r²SCAN predicts that N₃NaZr₂ (space group P-3m1) has a magnetic moment per atom of 0.00 μB per atom.
r²SCAN predicts that beta-Ga2Se3 (space group Cc) has a magnetic moment per atom of 0.00 μB per atom.